| Formula | Symmetry | Method | Result |
|---|---|---|---|
| Rb2(H3PO4)(SeO4) | #7 | r2SCAN meta-GGA | centroid of the Rb-projected phonon DOS 77 1/cm; centroid of the H-projected phonon DOS 1529 1/cm; centroid of the P-projected phonon DOS 619 1/cm; centroid of the Se-projected phonon DOS 326 1/cm; centroid of the O-projected phonon DOS 459 1/cm |
| Sr4Mn3O8Cl2 | #139 | r²SCAN+U+rVV10 | vibrational free energy F_vib at T = 50 K 54 meV/atom; vibrational free energy F_vib at T = 100 K 52 meV/atom; vibrational free energy F_vib at T = 200 K 41 meV/atom; vibrational free energy F_vib at T = 298 K 22 meV/atom; vibrational free energy F_vib at T = 600 K -77 meV/atom; vibrational free energy F_vib at T = 1000 K -265 meV/atom |